Computed values

| compound | symmetry | case | functional | result |
|---|---|---|---|---|
| K2TiTeO6 | R3 | - | DFT-HSE06 | formation energy per atom -2.0 eV per atom |
| CdMnCr4S8 | F-43m | - | DFT-HSE06 | calculated band-gap energy 2.0 eV |
| (001) tetragonal RaMn$_2$As$_2$ surface | I4/mmm | spin-restricted | DFT-r2SCAN | surface energy per unit area 0.6 J/m2 |
| rhombohedral PdAl$_4$Si | R$\bar{3}$m | - | DFT-r2SCAN | volumetric mass density 3.85 g cm⁻³; energy relative to competing phases 29 meV per atom; cohesive energy of the solid 4.17 eV per atom; density of states at the Fermi energy 0.29 per eV per atom |
| Ga4Al2O9 | C2/m | - | DD-r2SCANH with spin-orbit coupling | energy by which the lowest direct gap exceeds the band gap with the DD-r2SCANH functional 0.03 eV |
| tetragonal ordered Ga$_{0.75}$Al$_{0.25}$As | I$\bar{4}$2m | - | DFT-r2SCAN | volume 23 A^3/atom |
| (010) wolframite-type ScTaO$_4$ surface | P2/c | - | the study of adsorption in HSE06 (starting from r2SCAN's structures) | OH adsorption energy (HSE06) 2.09 eV |
| Fe2IrB2 | P4/mbm | - | DFT-r2SCAN | formation energy per atom -0.2 eV per atom |